DFT results

We ran hybrid DFT (HSE06) on ZrPtPdZn in Imm2 and found that its E_f is -0.92 eV per atom.